Simulation summary

When the (0001) surface of beta-Si3N4 in P63/m (4.4 Å film) is calculated with HSE06@PBE, the ionization potential is 6.75 eV.